crystal; symmetry; case; method; remark; result; experiment
trigonal Al3In3P2As4; #156; P_{As}^× (site 4 of 4), 48-atom supercell, elemental reference states; r2SCAN+D3(BJ)-ATM; -; formation energy -0.16 eV; -
BaIrGa2; P63/mmc; neutral Ir interstitial, 32-atom cell; optB88-vdW; -; density of states within about 0.4 eV of the Fermi level 0.590 states/eV per atom; -
tetragonal In2PBi(110); #122; 4.5 Å thick; r2SCAN; -; "mean distance to the nearest neighbour 2.601 Å; distance between the film's outermost nuclei 3.403 Å; shortest distance between two atoms 2.501 Å"; -
monoclinic Ti3SiO8; #6; V_{O}^× (site 4 of 8), periodic cell with 24 atoms; DD-r2SCANH; -; "calculated widest gap near the Fermi level 3.464 eV; calculated gap between filled and empty levels 2.510 eV; net spin moment of the cell 2 μB; largest spin moment on one atom 0.679 μB"; -
Hf5CoZn4; P4/mmm; (110) surface, 9.1 Å film; LDA; doubtful: it includes the strain energy of another functional's geometry; surface energy 2.36 J/m2; -
orthorhombic Ta3B4; #71; Se_{B} (9-fold site), 1/20 substitution; HSE06; doubtful: it includes the strain energy of another functional's geometry; substitution energy 6.42 eV; -
rhombohedral Ni2Co3Ru2(11-20); #160; 6.4 Å thick; r2SCAN; -; "mean distance to the nearest neighbour 2.394 Å; distance between the film's outermost nuclei 5.053 Å; shortest distance between two atoms 2.320 Å"; -
CsVSe3; C2221; neutral Cs vacancy, 40-atom cell, from the pure elements; LDA; doubtful: it includes the strain energy of another functional's geometry; formation energy 3.47 eV; -
orthorhombic InKS(001); #63; 12.0 Å thick; LDA; -; ionization potential 3.92 eV; -
triclinic CdPb2O2BrCl; #2; -; rVV10; -; formation energy -1.33 eV/atom; -
CrSnO4; I-4m2; (100) surface, 7.6 Å film; PBEsol; -; electron affinity 5.24 eV; -
orthorhombic IrTi2CaO8; #65; O_{i}^×, periodic cell with 24 atoms; rev-vdW-DF2; -; density of states within about 0.4 eV of the Fermi level 0.425 states/eV per atom; -
cubic Ru4Ca3Ge4; #217; -; HSE06; -; density of states within about 0.4 eV of the Fermi level 0.363 states/eV per atom; -
khatyrkite (CuAl2); -; Al_{Cu}^×, supercell of 24 atoms, under aluminum-rich conditions; LAK; doubtful: it includes the strain energy of another functional's geometry; formation energy 0.54 eV; -
tetragonal Al2Ru3Ta(110); #123; 8.7 Å thick; HSE06; -; calculated band gap 0.00 eV; -
tetragonal Zn4YSr3; #123; -; PET-MAD-S 1.6 (machine-learned potential); -; bulk modulus 33 GPa; -
Cu3Au-type Ir3Ti; -; -; r2SCAN; -; lattice constant a 3.858 Å; a = 3.85 Å (AuCu3 type)
AcZn2VN4; I-42m; -; HSE06; -; "lattice constant a 5.365 Å; lattice constant c 7.335 Å; density 7.310 g/cm³; mean distance to the nearest neighbour 1.972 Å; shortest distance between two atoms 1.804 Å"; -
monoclinic In2Hg4AuLiS8; #6; -; AK13; -; hole mass (harmonic mean over directions) 3.368 m_e; -
tetragonal InPdTiMg; #99; -; r2SCAN; -; formation energy -0.42 eV/atom; -
2H-gallium phosphide; -; Pd_{Ga}, 1/18 substitution; PBEsol; doubtful; substitution energy 1.71 eV; -
Cs2U2O6BrCl; Pm; -; HLE17; -; calculated band gap 1.49 eV; -
orthorhombic Ag5Au5Ba2; #47; -; r2SCAN+SOC; -; density of states within about 0.4 eV of the Fermi level 0.378 states/eV per atom; -
orthorhombic Ni2RhSc3Ge3; #38; -; r2SCAN; -; "reflectance at 589 nm 46.37 %; refractive index at 589 nm 3.350; extinction coefficient at 589 nm 2.462; refractive index at 193 nm 1.662; extinction coefficient at 193 nm 1.977"; -